formula	space group	system	functional	remark	result
tetragonal Ca2RuRh3Si4	P-4m2, #115	neutral Rh self-interstitial (Rh_i), calculated in a cell of 30 atoms	r2SCAN	-	electronic density of states near the Fermi level (within about 0.4 eV) 0.366 states/eV per atom
hexagonal WMo2CrN4	P-6m2, #187	-	optB88-vdW	-	electronic density of states near the Fermi level (within about 0.4 eV) 0.554 states/eV per atom
hexagonal Y5Ge3C	P6_3/mcm, #193	-	r2SCAN	-	electronic density of states near the Fermi level (within about 0.4 eV) 0.480 states/eV per atom
tetragonal MgTiPd	P4/nmm, #129	-	r2SCAN+D3(BJ)	-	electronic density of states near the Fermi level (within about 0.4 eV) 0.549 states/eV per atom
tetragonal Sn3Si11	I-4m2, #119	neutral vacant Si site (Va_Si) (site 6 of 6), calculated in a cell of 28 atoms	PBEsol	-	electronic density of states near the Fermi level (within about 0.4 eV) 0.185 states/eV per atom
hexagonal Sc4C2SbTe	P-6m2, #187	neutral vacant Te site (Va_Te), calculated in a cell of 32 atoms	LDA	-	electronic density of states near the Fermi level (within about 0.4 eV) 0.420 states/eV per atom
trigonal Sn5C3Ge2	P3m1, #156	-	LAK	-	electronic density of states near the Fermi level (within about 0.4 eV) 0.158 states/eV per atom
Mo3Re2S10	Cm	neutral Mo vacancy (site 2 of 3), 30-atom cell	r2SCAN+SOC	doubtful: the average over energy may be far from the value at the Fermi level itself, and can even change the other way	electronic density of states near the Fermi level (within about 0.4 eV) 0.178 states/eV per atom
cubic Cu4SnSb	F-43m, #216	-	r2SCAN	-	electronic density of states near the Fermi level (within about 0.4 eV) 0.310 states/eV per atom
monoclinic LiAg3Ru2O6	C2/m, #12	Nb substituting for Ru (Nb_Ru), sublattice concentration 1/6	rMS-RPBEl	-	electronic density of states near the Fermi level (within about 0.4 eV) 0.234 states/eV per atom; spin polarisation near the Fermi level -79.46 %; total spin magnetic moment of the cell 9 Bohr magnetons; highest spin magnetic moment among all atomic sites 1.465 Bohr magnetons
tetragonal Ni4AuAl3	P4/mmm, #123	neutral vacant Au site (Va_Au), calculated in a cell of 32 atoms	r2SCAN	doubtful: the average over energy may be far from the value at the Fermi level itself, and can even change the other way	electronic density of states near the Fermi level (within about 0.4 eV) 0.464 states/eV per atom
rhombohedral GeSi15	R3, #146	Sb substituting for Si (Sb_Si) (site 5 of 7), sublattice concentration 1/30	r2SCAN-L	-	electronic density of states near the Fermi level (within about 0.4 eV) 0.188 states/eV per atom